Computed values

| Compound | Symmetry | System | Theory | Density [g/cm³] | Mean distance to the nearest neighbour [Å] | Shortest distance from Cu to another atom [Å] |
|---|---|---|---|---|---|---|
| tetragonal CuIn2 | P4/mmm | pressure: 20 GPa | DFT-PBEsol | 9.456 | 2.557 | 2.557 |